DFT results

compound  case  theory  remark  result
interface of AgNbO3 with La0.5Bi0.5ScO3 grown on AgNbO3(001)  -  a dielectric-dependent hybrid with spin–orbit coupling  -  valence-band edge of AgNbO3 above that of La0.5Bi0.5ScO3 -0.122 eV; calculated bandgap of AgNbO3 2.263 eV; calculated bandgap of La0.5Bi0.5ScO3 3.762 eV
interface of GaSb with InPSb (Sb content 68.75%) grown on InP0.3125Sb0.6875(001)  -  HSE06 with spin–orbit coupling  -  valence-band edge of GaSb above that of InP0.3125Sb0.6875 0.245 eV; calculated bandgap of GaSb 0.097 eV
Al substituting for Si at the Sc3Si5(11-20)/Si(001) interface  1.12×10¹⁴/cm²  DFT (r2SCAN)  a nearly equal site gives another shift; an idealized interface; this method failed its lab check  electron injection barrier at the contact 0.19 eV; Schottky barrier height for holes 0.58 eV
film of GeSb2Te4 (0001) on TlInTe2 (100)  -  r²SCAN+rVV10 with HSE06 band edges  -  valence-band edge of GeSb2Te4 above that of TlInTe2 0.89 eV